First-principles data

orthorhombic CsHoZnTe3 [Cmcm], substitutional aluminum impurity at the zinc site by hybrid DFT (HSE06) (remark: further charges may be stable; 4f levels left out) => (1+/1-) level relative to the valence band maximum 1.96 eV, (1+/1-) level's depth below the conduction band minimum 0.11 eV
orthorhombic BiInS3 [Pnma], bismuth on the indium site by r2SCAN+rVV10 with HSE06 band edges (remark: further charges may be stable) => emission linewidth at 300 K for electron capture by the +1 charge state 0.29 eV